DFT results

ZrRu2N3 (I4/mmm) by optB88-vdW (remark: doubtful: it includes the strain energy of another functional's geometry) => heat of formation -0.30 eV/atom
Pb₄Sn₂Bi₂O₁₃ (Imm2) by DFT-PBEsol => heat of formation -1.24 eV/atom
VCo4Ni3Si4 (Pm) by DFT-r2SCAN (remark: doubtful: it includes the strain energy of another functional's geometry) => heat of formation -0.35 eV/atom
AgHgIn₆ (P-6m2) by DFT-PBE => heat of formation 0.01 eV/atom
HgCd₄S₅ (R3m) by DFT-PBEsol => heat of formation -0.53 eV/atom
Sc₃Y₂N₅ (I4/mmm) by DFT-PBEsol => heat of formation -1.95 eV/atom
Ga₄Te₂SeS (Cm) by DFT (LDA) (remark: doubtful: it includes the strain energy of another functional's geometry) => heat of formation -0.44 eV/atom
Ge₂SSe (R-3m) by DFT-PBEsol => heat of formation -0.25 eV/atom
Hf₂TaNbC₄ (Imma), 62% unlike-species pairs, Imma ordering by DFT-PBEsol (remark: doubtful: it includes the strain energy of another functional's geometry) => heat of formation -0.90 eV/atom
Ca2ZnO3 (Immm) by DFT-PBEsol (remark: doubtful: it includes the strain energy of another functional's geometry) => heat of formation -2.59 eV/atom
NaAuC₂N₂ (R-3) by DFT-r2SCAN => heat of formation -0.16 eV/atom
DyCo₄Al₈ (I4/mmm) by DFT-PBE => heat of formation -0.51 eV/atom
TaSbSe₅ (I4mm) by MACE-MPA-0 (machine-learned potential) => heat of formation 0.01 eV/atom
ThSbTe (P4/nmm) by DFT-r2SCAN => heat of formation -1.22 eV/atom
InLi₇O₄ (Pmmm) by MACE-MPA-0 (machine-learned potential) => heat of formation -1.52 eV/atom
Nb₂Cd₃P₄ (P-43m) by DFT-PBEsol => heat of formation -0.01 eV/atom
SnPbS2 (Fd-3m) by MACE-MPA-0 (machine-learned potential) => heat of formation -0.47 eV/atom
MnNiH4 (Cmmm) by vdW-DF-C09 (remark: doubtful: it includes the strain energy of another functional's geometry) => heat of formation 0.02 eV/atom
Ag2CoSn (Pmm2) by MACE-MPA-0 (machine-learned potential) => heat of formation 0.18 eV/atom
NbSiC₂ (P3m1) by PW91 (remark: doubtful: it includes the strain energy of another functional's geometry) => heat of formation 0.03 eV/atom
SrZnTaO₄ (I4mm) by optB86b-vdW (remark: doubtful: it includes the strain energy of another functional's geometry) => heat of formation -2.50 eV/atom
Hf₂MoN₃ (P-3m1) by LAK (remark: doubtful: it includes the strain energy of another functional's geometry) => heat of formation -1.24 eV/atom
CuNiSe₂ (P3m1) by DFT (LDA) (remark: doubtful: it includes the strain energy of another functional's geometry) => heat of formation 0.02 eV/atom
HfTiNb2N4 (P2/m) by DFT-PBEsol => heat of formation -1.82 eV/atom